DFT results

compound; symmetry; functional; result
V4SiTe4; #55; r2SCAN+rVV10; "Te a-axis RMS displacement at 298 K 0.104 angstrom; u_rms(Te) along b at 298 K 0.105 angstrom; √⟨u_c²⟩ of Te at 298 K 0.098 angstrom"
LaInO3; #185; r²SCAN; "√⟨u_c²⟩ of La at 298 K 0.085 angstrom; u_rms,⊥c(La, 298 K) 0.064 angstrom; √⟨u_c²⟩ of In at 298 K 0.061 angstrom; u_rms,⊥c(In, 298 K) 0.074 angstrom; √⟨u_c²⟩ of O at 298 K 0.084 angstrom; u_rms,⊥c(O, 298 K) 0.084 angstrom"
SrBi2Se4; #166; r2SCAN+rVV10; "√⟨u_c²⟩ of Sr at 298 K 0.113 angstrom; u_rms,⊥c(Sr, 298 K) 0.094 angstrom; √⟨u_c²⟩ of Bi at 298 K 0.127 angstrom; u_rms,⊥c(Bi, 298 K) 0.107 angstrom; √⟨u_c²⟩ of Se at 298 K 0.113 angstrom; u_rms,⊥c(Se, 298 K) 0.100 angstrom"
GdVO4; #141; r²SCAN; "√⟨u_c²⟩ of Gd at 298 K 0.065 angstrom; u_rms,⊥c(Gd, 298 K) 0.073 angstrom; √⟨u_c²⟩ of V at 298 K 0.060 angstrom; u_rms,⊥c(V, 298 K) 0.072 angstrom; √⟨u_c²⟩ of O at 298 K 0.087 angstrom; u_rms,⊥c(O, 298 K) 0.103 angstrom"
Ba4OBr6; #186; r2SCAN+rVV10; "√⟨u_c²⟩ of Ba at 298 K 0.130 angstrom; u_rms,⊥c(Ba, 298 K) 0.121 angstrom; √⟨u_c²⟩ of O at 298 K 0.124 angstrom; u_rms,⊥c(O, 298 K) 0.114 angstrom; √⟨u_c²⟩ of Br at 298 K 0.151 angstrom; u_rms,⊥c(Br, 298 K) 0.140 angstrom"
La3Y13O24; #5; r²SCAN; "O a-axis RMS displacement at 298 K 0.078 angstrom; u_rms(O) along b at 298 K 0.078 angstrom; √⟨u_c²⟩ of O at 298 K 0.078 angstrom"
Co2FeGeO6; #146; r2SCAN+U; "√⟨u_c²⟩ of Co at 298 K 0.063 angstrom; u_rms,⊥c(Co, 298 K) 0.056 angstrom; √⟨u_c²⟩ of Fe at 298 K 0.061 angstrom; u_rms,⊥c(Fe, 298 K) 0.060 angstrom; √⟨u_c²⟩ of Ge at 298 K 0.057 angstrom; u_rms,⊥c(Ge, 298 K) 0.052 angstrom"
olivine-type Mn2SiSe4; -; r²SCAN; "Mn a-axis RMS displacement at 298 K 0.122 angstrom; u_rms(Mn) along b at 298 K 0.124 angstrom; √⟨u_c²⟩ of Mn at 298 K 0.120 angstrom; Si a-axis RMS displacement at 298 K 0.097 angstrom; u_rms(Si) along b at 298 K 0.099 angstrom; √⟨u_c²⟩ of Si at 298 K 0.084 angstrom"
CrNbS5; #11; r2SCAN+rVV10; "Cr a-axis RMS displacement at 298 K 0.090 angstrom; u_rms(Cr) along b at 298 K 0.086 angstrom; √⟨u_c²⟩ of Cr at 298 K 0.087 angstrom; Nb a-axis RMS displacement at 298 K 0.078 angstrom; u_rms(Nb) along b at 298 K 0.066 angstrom; √⟨u_c²⟩ of Nb at 298 K 0.078 angstrom"
NdMn2O5; Pbam; r2SCAN+U; "O a-axis RMS displacement at 298 K 0.078 angstrom; u_rms(O) along b at 298 K 0.070 angstrom; √⟨u_c²⟩ of O at 298 K 0.066 angstrom"
ZrPdSi; #62; r²SCAN; "Zr a-axis RMS displacement at 298 K 0.059 angstrom; u_rms(Zr) along b at 298 K 0.064 angstrom; √⟨u_c²⟩ of Zr at 298 K 0.060 angstrom; Pd a-axis RMS displacement at 298 K 0.067 angstrom; u_rms(Pd) along b at 298 K 0.066 angstrom; √⟨u_c²⟩ of Pd at 298 K 0.065 angstrom"
Gd3NiAlS7; #173; r²SCAN; "√⟨u_c²⟩ of S at 298 K 0.088 angstrom; u_rms,⊥c(S, 298 K) 0.090 angstrom"
Sr2MnAlO5; #46; r2SCAN+U; "Sr a-axis RMS displacement at 298 K 0.073 angstrom; u_rms(Sr) along b at 298 K 0.080 angstrom; √⟨u_c²⟩ of Sr at 298 K 0.084 angstrom; Mn a-axis RMS displacement at 298 K 0.112 angstrom; u_rms(Mn) along b at 298 K 0.055 angstrom; √⟨u_c²⟩ of Mn at 298 K 0.054 angstrom"
Fe2O(PO4); #15; r2SCAN+U; "Fe a-axis RMS displacement at 298 K 0.072 angstrom; u_rms(Fe) along b at 298 K 0.072 angstrom; √⟨u_c²⟩ of Fe at 298 K 0.074 angstrom; P a-axis RMS displacement at 298 K 0.060 angstrom; u_rms(P) along b at 298 K 0.061 angstrom; √⟨u_c²⟩ of P at 298 K 0.065 angstrom"
Ca3SF3; #148; r²SCAN; "√⟨u_c²⟩ of Ca at 298 K 0.088 angstrom; u_rms,⊥c(Ca, 298 K) 0.091 angstrom; √⟨u_c²⟩ of S at 298 K 0.084 angstrom; u_rms,⊥c(S, 298 K) 0.087 angstrom; √⟨u_c²⟩ of F at 298 K 0.097 angstrom; u_rms,⊥c(F, 298 K) 0.108 angstrom"
Pr2BC; #12; r2SCAN+rVV10; "Pr a-axis RMS displacement at 298 K 0.093 angstrom; u_rms(Pr) along b at 298 K 0.092 angstrom; √⟨u_c²⟩ of Pr at 298 K 0.089 angstrom; B a-axis RMS displacement at 298 K 0.109 angstrom; u_rms(B) along b at 298 K 0.103 angstrom; √⟨u_c²⟩ of B at 298 K 0.090 angstrom"